Calculated properties

Within RPBE//r²SCAN+rVV10, the etch step (*O)3HfF + HCl(g) → (*O)2HfClF···*OH (HCl adding across the Hf-O back bond; Hf in place of the reacting Si atom) on α-cristobalite SiO2(101) with 4.9 single silanols per nm² (1.63 nm² cell) (remark: r2SCAN+rVV10 missed its lab check on barriers; a lower adsorbed state, with the proton already passed, may exist) is found to have an activation barrier (from the adsorbed state) of 0.27 eV.
The reaction Si2H6(g) + H* → Si2H5* + H2(g) (exchange with a surface group; the molecule's Si atom gives one of its own H atoms to the leaving group, and takes the surface's) at a surface Si atom that is rebonded to a step on hydrogen-passivated silicon (001) 2×1 surface having SB steps with rebonded edge atoms (4.73 nm² cell) was studied in ωB97M-V//r²SCAN+rVV10 with a CCSD(T) cluster correction (remark: not checked against measurements), where its activation barrier (from the adsorbed state) equals 2.37 eV, its transition-state energy (relative to the separated reactants) equals 1.86 eV, its reverse barrier (from the adsorbed products) equals 2.28 eV and its overall barrier (largest rise from any state to a later one, desorption included) equals 2.37 eV.